crystal; case; functional; remark; result
metathesis reaction Ga(C2H5)3 + SiCl(CH3)3 → Ga(C2H5)2Cl + Si(CH2CH3)(CH3)3 in the gas phase; -; ωB97X-D3(BJ); -; "reaction entropy change ΔS at 298 K and a pressure of 1 bar 6.4 J/(mol K); ΣZPE(products) − ΣZPE(reactants) 3.3 kJ mol⁻¹"
metathesis reaction InCl3 + BBr3 → InBrCl2 + BBr2Cl in the gas phase; -; ωB97X-D3(BJ); -; "reaction entropy change ΔS at 298 K and a pressure of 1 bar 16.5 J/(mol K); ΣZPE(products) − ΣZPE(reactants) 0.6 kJ mol⁻¹"
gas-phase abstraction Cu(iPr-amd) + OH → Cu(CH3CH(CH3)NC(CH2)NCH(CH3)CH3) + H2O; iPr-amd: N,N'-diisopropylacetamidinate; ωB97X-D3(BJ); -; reaction entropy change ΔS at 298 K and a pressure of 1 bar 5.6 J/(mol K)
the gas-phase protolysis WOF4 + HN(CH3)2 → WO(N(CH3)2)F3 + HF; -; ωB97X-D3(BJ); -; "reaction entropy change ΔS at 298 K and a pressure of 1 bar -11.3 J/(mol K); ΣZPE(products) − ΣZPE(reactants) -9.1 kJ mol⁻¹"
gas-phase ligand exchange MoO2(acac)2 + SiH2I2 → MoO2(acac)I + SiH2IOC(CH3)(CHC(CH3)(O)); acac: acetylacetonate; ωB97X-D3(BJ); -; "reaction entropy change ΔS at 298 K and a pressure of 1 bar 23.8 J/(mol K); ΣZPE(products) − ΣZPE(reactants) 2.5 kJ mol⁻¹"
the gas-phase ligand exchange TaH2Cl3 + SiH4 → TaH3Cl2 + SiH3Cl; -; ωB97X-D3(BJ); -; "reaction entropy change ΔS at 298 K and a pressure of 1 bar 21.8 J/(mol K); ΣZPE(products) − ΣZPE(reactants) -0.9 kJ mol⁻¹"
gas-phase reaction NH3 + SiCl(OSiH3)3 → HCl + Si(NH2)(OSiH3)3; "second reactant: a molecular model of a chloride; surface modeled: silica"; ωB97X-D3(BJ); -; reaction entropy change ΔS at 298 K and a pressure of 1 bar -0.8 J/(mol K)
gas-phase addition Mo((CH3)3CN)2(N(CH3)2)2 + BH3 → MoH(BH2NC(CH3)3)((CH3)3CN)(N(CH3)2)2; -; ωB97X-D3(BJ); a species has a lower, rearranged form; "reaction entropy change ΔS at 298 K and a pressure of 1 bar -180.0 J/(mol K); ΣZPE(products) − ΣZPE(reactants) 17.5 kJ mol⁻¹"
gas-phase protolysis Nb(N(CH3)2)5 + N2H4 → Nb(N(CH3)2)4(NH2NH) + HN(CH3)2; -; ωB97X-D3(BJ); -; "reaction entropy change ΔS at 298 K and a pressure of 1 bar 12.1 J/(mol K); ΣZPE(products) − ΣZPE(reactants) 0.5 kJ mol⁻¹"
gas-phase conversion of Ru(dmbd)(CO)2 into RuH(dmbd)(PH2)(CO)2 through oxidative addition of PH3; dmbd: 2,3-dimethylbutadiene; ωB97X-D3(BJ); a species has a lower, rearranged form; "reaction entropy change ΔS at 298 K and a pressure of 1 bar -162.7 J/(mol K); ΣZPE(products) − ΣZPE(reactants) 9.4 kJ mol⁻¹"
metathesis reaction NbH3Cl2 + SiH4 → NbH4Cl + SiH3Cl in the gas phase; -; ωB97X-D3(BJ); -; "reaction entropy change ΔS at 298 K and a pressure of 1 bar 22.5 J/(mol K); ΣZPE(products) − ΣZPE(reactants) -2.6 kJ mol⁻¹"
the gas-phase abstraction SiH(CH3)3 + Cl → SiH(CH2)(CH3)2 + HCl; -; ωB97X-D3(BJ); -; "reaction entropy change ΔS at 298 K and a pressure of 1 bar 40.0 J/(mol K); ΣZPE(products) − ΣZPE(reactants) -18.4 kJ mol⁻¹"
metathesis reaction TaHBr4 + AlH3 → TaH2Br3 + AlH2Br in the gas phase; -; ωB97X-D3(BJ); -; "reaction entropy change ΔS at 298 K and a pressure of 1 bar 20.1 J/(mol K); ΣZPE(products) − ΣZPE(reactants) 5.8 kJ mol⁻¹"
metathesis reaction Ti(CH3)3F + Al(CH3)3 → Ti(CH3)4 + Al(CH3)2F in the gas phase; -; ωB97X-D3(BJ); -; "reaction entropy change ΔS at 298 K and a pressure of 1 bar 1.0 J/(mol K); ΣZPE(products) − ΣZPE(reactants) -3.4 kJ mol⁻¹"
metathesis reaction Ta(CH3)3Br2 + Al(CH3)3 → Ta(CH3)4Br + Al(CH3)2Br in the gas phase; -; ωB97X-D3(BJ); -; "reaction entropy change ΔS at 298 K and a pressure of 1 bar 19.8 J/(mol K); ΣZPE(products) − ΣZPE(reactants) -0.7 kJ mol⁻¹"
gas-phase oxidative addition of HBr to Co(CO)3 to form CoHBr(CO)3; -; ωB97X-D3(BJ); the path may end in a higher isomer of the product; "reaction entropy change ΔS at 298 K and a pressure of 1 bar -132.5 J/(mol K); ΣZPE(products) − ΣZPE(reactants) 7.4 kJ mol⁻¹"